Calculated properties

InGaZnO4 (amorphous, low density, 4.75 g/cm³), Ga atom (with a share of the trapped electrons; neighbours O at 1.84, 1.84 and 1.95 Å; nearest metal In at 2.68 Å; 1.63 Å from the defect) at an O vacancy (charge 0; the missing O was bonded to 1 In and 2 Ga; nearest metals In at 1.6 Å, Ga at 1.6 Å, Ga at 2.5 Å, Ga at 3.3 Å and Ga at 3.6 Å)
functional: r2SCAN
remark: not checked against measurements; a learned potential made the glass; includes a lasting rearrangement of the glass; with the core hole its sign may differ
initial-state contribution to the Ga 1s binding energy shift from the average over Ga atoms in the defect-free film: -0.26 eV
change in the atom's initial-state Ga 1s binding energy on introducing the defect: -0.19 eV